Computed values

compound & space group & functional & volume [Å³ per atom] \\
\hline
VZnCd2In3 & C2/m & r2SCAN+rVV10 & 21 \\
monoclinic SrAg2IrF8 & P2/m & DFT-r2SCAN & 14 \\
orthorhombic BaSeCl & Immm & PET-MAD-S 1.6 (machine-learned potential) & 34 \\
monoclinic Sr2MgSn3 & Cm & PET-OMat-S (machine-learned potential) & 31 \\